crystal; space group; functional; computed band gap [eV]
Pb6S5; C2/m; TM; 0.00